Computed values

Task: estimate the PBEsol (partly with r2SCAN force constants) + T-matrix and Boltzmann transport result for an As$_{C}$ center in C [Fd$\bar{3}$m, #227] (1E20 defects/cc, defect charge +1, free-carrier scattering off) (remark: the same calculation in r2SCAN missed its lab check on dopants that give free carriers; from a small supercell, whose images affect the defect strongly).
Answer: ⟨τ$_{ph}$-def⁻¹⟩ at 4 THz (IFC perturbation only) 0.057 ns⁻¹, ⟨τ$_{ph}$-def⁻¹⟩ at 6 THz (IFC perturbation only) 0.31 ns⁻¹, ⟨τ$_{ph}$-def⁻¹⟩ at 8 THz (IFC perturbation only) 1.1 ns⁻¹, ⟨τ$_{ph}$-def⁻¹⟩ at 12 THz (IFC perturbation only) 7.7 ns⁻¹, ⟨τ$_{ph}$-def⁻¹⟩ at 16 THz (IFC perturbation only) 58 ns⁻¹ and ⟨τ$_{ph}$-def⁻¹⟩ at 24 THz (IFC perturbation only) 54 ns⁻¹